First-principles data

formula	space group	case	theory	ML-potential ΔE<sub>ads</sub>(CO) on the ML-relaxed, not DFT-relaxed, structure [eV]
FePd<sub>7</sub>	I4/mmm	(114) surface plane, slab: large	learned potential, on a structure that it relaxed and DFT didn't	-1.685
Ta<sub>2</sub>BeSi	P2<sub>1</sub>/m	(100) surface plane	learned potential, on a structure that it relaxed and DFT didn't	-2.03